DFT results

Ti2WNi (Fm-3m) (+1.5% uniaxial strain along [001]) was studied in HSEsol+SOC, where its density of states within about 0.2 eV of the Fermi level equals 0.306 states/eV per atom, its mean Fermi velocity equals 3.512 10⁵ m/s, its energy relative to the unstrained cell equals 2.437 meV/atom and its uniaxial stress, positive in tension equals 3.751 GPa.

Within MACE-MPA-0+D3(BJ) (machine-learned potential), NaBGeO₄ (I-4, tetragonal) is found to have a bulk modulus of 89 GPa.

hexagonal Pd2Ge (P-62m) (-3% biaxial strain in the (0001) plane) was studied in PBEsol, where its volume equals 14.6 Å³/atom.

AgAl₂S₃I (Cm, monoclinic) was studied in HSE06, where its calculated band gap equals 2.87 eV.